First-principles data

RaSrBr₄ [No. 166]
functional: PBEsol
elastic modulus C13: 23.82 GPa
elastic modulus C33: 39.12 GPa
elastic modulus C44: 13.90 GPa
ν_VRH: 0.350
polycrystalline longitudinal sound velocity: 2.911 km/s
transverse sound velocity v_t of the polycrystalline aggregate: 1.397 km/s

Li₄AgCl₅ [No. 166]
functional: PBEsol
elastic modulus C13: 25.90 GPa
elastic modulus C33: 68.60 GPa
elastic modulus C44: 13.91 GPa
ν_VRH: 0.308
polycrystalline longitudinal sound velocity: 4.405 km/s
transverse sound velocity v_t of the polycrystalline aggregate: 2.322 km/s

Y₂SiS [No. 166]
functional: r²SCAN
elastic modulus C13: 49.25 GPa
elastic modulus C33: 131.9 GPa
elastic modulus C44: 65.10 GPa
ν_VRH: 0.241
polycrystalline longitudinal sound velocity: 5.673 km/s
transverse sound velocity v_t of the polycrystalline aggregate: 3.314 km/s

HfSn₃SSe₇ [No. 156]
functional: HSE06+D3(BJ)
elastic modulus C13: 15.83 GPa
elastic modulus C33: 43.97 GPa
elastic modulus C44: 13.95 GPa
ν_VRH: 0.238

BaLi₂Se₂ [No. 139]
functional: PBEsol
elastic modulus C13: 24.42 GPa
elastic modulus C33: 71.69 GPa
elastic modulus C44: 21.60 GPa
ν_VRH: 0.248
polycrystalline longitudinal sound velocity: 4.011 km/s
transverse sound velocity v_t of the polycrystalline aggregate: 2.320 km/s

CaPtWO₆ [No. 149]
functional: LDA
elastic modulus C13: 86.97 GPa
elastic modulus C33: 112.3 GPa
elastic modulus C44: 50.09 GPa
ν_VRH: 0.329
polycrystalline longitudinal sound velocity: 4.827 km/s
transverse sound velocity v_t of the polycrystalline aggregate: 2.437 km/s

RbMg4P2As [P4/mmm]
functional: PBEsol
elastic modulus C13: 9.14 GPa
elastic modulus C33: 42.01 GPa
elastic modulus C44: 4.10 GPa
ν_VRH: 0.288

Fr₂KAsH₂F₄ [No. 139]
functional: PBEsol
elastic modulus C13: 14.08 GPa
elastic modulus C33: 44.95 GPa
elastic modulus C44: 12.31 GPa
ν_VRH: 0.273
polycrystalline longitudinal sound velocity: 3.033 km/s
transverse sound velocity v_t of the polycrystalline aggregate: 1.695 km/s

WPt₂Ni [No. 139]
functional: PBEsol
elastic modulus C13: 246.6 GPa
elastic modulus C33: 440.5 GPa
elastic modulus C44: 169.1 GPa
ν_VRH: 0.315
polycrystalline longitudinal sound velocity: 5.037 km/s
transverse sound velocity v_t of the polycrystalline aggregate: 2.616 km/s

BaAuCuZn [No. 160]
functional: PBEsol
elastic modulus C13: 26.35 GPa
elastic modulus C33: 78.94 GPa
elastic modulus C44: 12.31 GPa
Drude ħω_p (rms average over x, y and z): 5.162 eV
ħω_p,ab: 5.823 eV
intraband plasma energy for polarisation parallel to the c axis: 3.484 eV

Na₂AgPO₄ [No. 121]
functional: PBEsol
elastic modulus C13: 50.01 GPa
elastic modulus C33: 86.39 GPa
elastic modulus C44: 24.17 GPa
ν_VRH: 0.355
polycrystalline longitudinal sound velocity: 5.011 km/s
transverse sound velocity v_t of the polycrystalline aggregate: 2.373 km/s

Cs6OPo2 [P-3m1]
functional: PBEsol
elastic modulus C13: 7.41 GPa
elastic modulus C33: 20.67 GPa
elastic modulus C44: 5.18 GPa
ν_VRH: 0.272
polycrystalline longitudinal sound velocity: 2.050 km/s
transverse sound velocity v_t of the polycrystalline aggregate: 1.147 km/s

Hf₂V₂CN₃ [No. 123]
functional: PBEsol
elastic modulus C13: 106.8 GPa
elastic modulus C33: 525.0 GPa
elastic modulus C44: 140.6 GPa
ν_VRH: 0.231
polycrystalline longitudinal sound velocity: 7.046 km/s
transverse sound velocity v_t of the polycrystalline aggregate: 4.168 km/s

Sr₂GeSe₃ [No. 164]
functional: PBEsol
elastic modulus C13: 37.98 GPa
elastic modulus C33: 81.28 GPa
elastic modulus C44: 43.82 GPa
ν_VRH: 0.248
polycrystalline longitudinal sound velocity: 4.311 km/s
transverse sound velocity v_t of the polycrystalline aggregate: 2.495 km/s

CsCaH₂F [No. 123]
functional: SOGGA
elastic modulus C13: 17.27 GPa
elastic modulus C33: 105.8 GPa
elastic modulus C44: 22.59 GPa
ν_VRH: 0.207
polycrystalline longitudinal sound velocity: 4.290 km/s
transverse sound velocity v_t of the polycrystalline aggregate: 2.609 km/s

MgSc₂GeN₄ [No. 121]
functional: PBEsol
elastic modulus C13: 129.9 GPa
elastic modulus C33: 174.1 GPa
elastic modulus C44: 71.09 GPa
ν_VRH: 0.348
polycrystalline longitudinal sound velocity: 7.415 km/s
transverse sound velocity v_t of the polycrystalline aggregate: 3.579 km/s

SrMg₂Cu [No. 160]
functional: PBEsol
elastic modulus C13: 19.19 GPa
elastic modulus C33: 32.11 GPa
elastic modulus C44: 15.30 GPa
Drude ħω_p (rms average over x, y and z): 5.207 eV
ħω_p,ab: 5.701 eV
intraband plasma energy for polarisation parallel to the c axis: 4.041 eV

Cu2ZnZrSe4 [I-4]
functional: PBEsol
elastic modulus C13: 63.22 GPa
elastic modulus C33: 87.38 GPa
elastic modulus C44: 14.54 GPa
ν_VRH: 0.411
polycrystalline longitudinal sound velocity: 3.974 km/s
transverse sound velocity v_t of the polycrystalline aggregate: 1.542 km/s

Pt₂AgGa [No. 123]
functional: PBEsol
elastic modulus C13: 164.4 GPa
elastic modulus C33: 236.2 GPa
elastic modulus C44: 68.58 GPa
Drude ħω_p (rms average over x, y and z): 6.830 eV
ħω_p,ab: 6.350 eV
intraband plasma energy for polarisation parallel to the c axis: 7.701 eV

AuCu₂Zn [No. 119]
functional: PBEsol
elastic modulus C13: 141.1 GPa
elastic modulus C33: 188.1 GPa
elastic modulus C44: 59.09 GPa
ν_VRH: 0.383
polycrystalline longitudinal sound velocity: 4.146 km/s
transverse sound velocity v_t of the polycrystalline aggregate: 1.803 km/s

SrLiAs [P63/mmc]
functional: HISS
elastic modulus C13: 21.39 GPa
elastic modulus C33: 70.81 GPa
elastic modulus C44: 37.09 GPa
ν_VRH: 0.169
polycrystalline longitudinal sound velocity: 4.850 km/s
transverse sound velocity v_t of the polycrystalline aggregate: 3.060 km/s

MgWRh₂ [No. 123]
functional: HSE06
elastic modulus C13: 130.1 GPa
elastic modulus C33: 235.4 GPa
elastic modulus C44: 123.2 GPa
ν_VRH: 0.263
polycrystalline longitudinal sound velocity: 5.254 km/s
transverse sound velocity v_t of the polycrystalline aggregate: 2.980 km/s

Sn₂Bi₂Te₅ [No. 164]
functional: LDA
elastic modulus C13: 29.68 GPa
elastic modulus C33: 56.06 GPa
elastic modulus C44: 39.84 GPa
ν_VRH: 0.232

LiYS2 [P-3m1]
functional: SOGGA
elastic modulus C13: 9.67 GPa
elastic modulus C33: 96.01 GPa
elastic modulus C44: 18.27 GPa
ν_VRH: 0.241
polycrystalline longitudinal sound velocity: 5.146 km/s
transverse sound velocity v_t of the polycrystalline aggregate: 3.006 km/s